r2SCAN meta-GGA gives P_Si–O_i in β-Si3N4 (P63/m) (charge state -1) (remark: such values missed their lab check) an initial-state N 1s binding-energy shift from the perfect crystal (one atom 5.6 Å from the defect's centre) of -0.83 eV.
r2SCAN meta-GGA predicts that B_Al–H_i in AlN (charge state +1) (remark: such values missed their lab check) has an initial-state N 1s binding-energy shift from the perfect crystal (one atom 1.8 Å from the defect's centre, the lower in value of 2 sorts there) of 1.38 eV, an initial-state N 1s binding-energy shift from the perfect crystal (mean over 2 atoms 1.8 Å from the defect's centre, the higher in value of 2 sorts there) of 1.47 eV, an initial-state N 1s binding-energy shift from the perfect crystal (one atom 1.9 Å from the defect's centre) of 0.95 eV and an initial-state N 1s binding-energy shift from the perfect crystal (one atom 3.0 Å from the defect's centre) of 0.43 eV.